Calculated properties

| compound | case | method | remark | result |
|---|---|---|---|---|
| a free-standing (111) film of 4 cation layers cut from monoclinic (P21/c) ZrO2 | bare | r2SCAN+rVV10 | not checked against measurements | average Bader charge on the cations of cation plane 1, counting inwards from the surface (mean of the two sides) 2.63 e; average Bader charge on the cations of cation plane 2, counting inwards from the surface (mean of the two sides) 2.67 e |
| unsupported (111) nanosheet comprising 5 cationic layers of orthorhombic Pca21-Hf0.5Zr0.5O2 | polarization along the c axis, alternating Hf/Zr layers, coverage of 4 H2O per 45 Å² on each surface | r2SCAN+rVV10 | not checked against measurements | mean cation Bader charge Q_B in cation layer 1 from the positively polarised surface 2.67 e; mean cation Bader charge Q_B in cation layer 2 from the positively polarised surface 2.67 e; mean cation Bader charge Q_B in cation layer 3 from the positively polarised surface 2.67 e; mean cation Bader charge Q_B in cation layer 4 from the positively polarised surface 2.68 e; mean cation Bader charge Q_B in cation layer 5 from the positively polarised surface 2.68 e |